- zirconium silicate (100)/cadmium fluoride (111): r²SCAN+rVV10 interfacial work of separation 1.11 J/m2, minimum atom–atom distance between film and substrate 2.13 angstrom, interfacial dipole energy 0.772 eV
- titanium nitride (100)/Cu3VS4 (110): r²SCAN+rVV10 (remark: this method failed a lab check: work of separation) interfacial work of separation 0.924 J/m2
- hexagonal cobalt (0001)/bcc tungsten (111): r²SCAN+rVV10 interfacial work of separation 5.34 J/m2, minimum atom–atom distance between film and substrate 2.60 angstrom, work function of Co minus that of W 0.516 eV
- CaIn2P2 (0001)/magnesium iodide (0001): r²SCAN+rVV10 interfacial work of separation 0.411 J/m2, minimum atom–atom distance between film and substrate 3.72 angstrom, interfacial dipole energy 0.494 eV
- neodymium oxytelluride (101)/Cu2MgSiSe4 (010): r²SCAN+rVV10 interfacial work of separation 0.620 J/m2, minimum atom–atom distance between film and substrate 1.94 angstrom, interfacial dipole energy -1.08 eV
- hafnium (0001)/tin monoxide (001): r²SCAN+rVV10 minimum atom–atom distance between film and substrate 2.93 angstrom, interfacial dipole energy 0.797 eV
- beryllium oxide (10-10)/magnesium silicon arsenide (110) stack: r²SCAN+rVV10 with HSE06 band edges valence band offset of BeO with respect to MgSiAs2 -3.80 eV, conduction band offset of BeO with respect to MgSiAs2 4.04 eV
- tetragonal barium titanate (110)/zinc aluminate (110), lattice match 2: r²SCAN+rVV10 interfacial work of separation 2.79 J/m2, minimum atom–atom distance between film and substrate 1.82 angstrom, interfacial dipole energy -1.37 eV
- barium orthostannate (001)/barium molybdate (001) stack: r²SCAN+rVV10 with HSE06 band edges valence band offset of Ba2SnO4 with respect to BaMoO4 2.12 eV, conduction band offset of Ba2SnO4 with respect to BaMoO4 1.02 eV
- dicalcium silicate (100)/tetragonal barium titanate (110): r²SCAN+rVV10 interfacial work of separation 1.31 J/m2, minimum atom–atom distance between film and substrate 1.96 angstrom, interfacial dipole energy -1.17 eV
- germanium/Ga0.625Al0.375As on Ge(110): HSE06 + SOC (remark: this method failed a lab check: barrier for electrons) conduction band offset of Ga0.625Al0.375As with respect to Ge 0.257 eV
- Sr3BiN (110)/Ho2O2Se (01-11) stack: r²SCAN+rVV10 with HSE06 band edges (remark: 4f levels left out) valence band offset of Sr3BiN with respect to Ho2O2Se 2.63 eV, conduction band offset of Sr3BiN with respect to Ho2O2Se 0.393 eV
- AlTi4N3 (0001)/calcium zirconate (001): r²SCAN+rVV10 (remark: this method failed a lab check: work of separation) interfacial work of separation 2.46 J/m2
- strontium oxide (100)/scandium niobate (110) stack: r²SCAN+rVV10 with HSE06 band edges valence band offset of SrO with respect to ScNbO4 2.13 eV, conduction band offset of SrO with respect to ScNbO4 1.77 eV
- MoTeS on MoSeTe: r²SCAN+rVV10 with HSE06 band edges (remark: unreliable, as it has next to no gap; this method failed a lab check: barrier for holes) valence band offset of MoSeTe with respect to MoTeS 1.08 eV
- molybdenum diselenide (0001)/strontium telluride (100): r²SCAN+rVV10 interfacial work of separation 0.329 J/m2, minimum atom–atom distance between film and substrate 3.59 angstrom, interfacial dipole energy 0.174 eV
- I-42d AgInS2(110) on P42/mnm SnO2(100): r²SCAN+rVV10 with HSE06 band edges valence band offset of AgInS2 with respect to SnO2 2.52 eV, conduction band offset of AgInS2 with respect to SnO2 1.12 eV
- W(110) on TaN(001) (rock salt structure): r²SCAN+rVV10 interfacial work of separation 3.91 J/m2, work of adhesion (limited to the metal's work of cohesion) 3.91 J/m2, contact angle 90.0 deg, interface spacing 2.24 angstrom
- lithium tin selenide LiSnSe2 in No. 2: DFT-r2SCAN mass density 4.20 g/cm^3, energy relative to competing phases 100 meV/atom, cohesive energy (E_coh) 3.21 eV/atom
- vertical PbFI/tungsten diselenide heterostructure of monolayers: r²SCAN+rVV10 interfacial binding energy (E_b) 12.8 meV/Å², interlayer separation 3.69 angstrom, interface dipole potential step -0.0744 eV
- dimolybdenum carbide (010)/IGZO (11-20) stack: r²SCAN+rVV10 with HSE06 band edges (remark: this method failed a lab check: a barrier's change between two metals on one substrate) electron barrier height -0.186 eV, hole barrier height 3.17 eV
- TmIn3 (100)/rhombohedral copper aluminum oxide (01-12): r²SCAN+rVV10 minimum atom–atom distance between film and substrate 2.16 angstrom, interfacial dipole energy 0.0315 eV
- platinum (100)/TaRu (101), lattice match 4: r²SCAN+rVV10 interfacial work of separation 5.47 J/m2, minimum atom–atom distance between film and substrate 2.47 angstrom, work function of Pt minus that of TaRu 1.07 eV
- aluminum arsenide (100)/magnesium orthosilicate (101): r²SCAN+rVV10 interfacial work of separation 1.97 J/m2, minimum atom–atom distance between film and substrate 1.75 angstrom, interfacial dipole energy 2.91 eV